With PBEsol (partly with r2SCAN force constants) + T-matrix, we obtain for the W_{Si} defect in 4H-SiC (4H structure, k site of the Si sublattice, charge state 0, 2S = 2) (remark: not checked against measurements; leaves out scattering by the defect's spin or reorientation; from a small supercell, whose images affect the defect strongly) a lowest resonance frequency of phonon scattering from scattering phase shifts, sharp and broad resonances alike of 2.5 THz.